{"formula": "Hf2ZrN4", "sg": "Pnma", "case": "(001) surface", "xc": "DFT-r2SCAN", "ionization energy [eV]": 5.26}
{"formula": "CuGaGeTe4", "sg": "I-4", "xc": "r2SCAN+rVV10", "shear modulus [GPa]": 24, "Young's modulus [GPa]": 60}
{"formula": "Rb4AuO4", "sg": "I4/m", "xc": "TASK", "calculated excess of the least direct gap over the band gap in TASK [eV]": 0.02}
{"formula": "cubic Pt7Li", "sg": "Fm-3m", "xc": "DFT-r2SCAN", "shear modulus [GPa]": 83, "Young's modulus [GPa]": 224}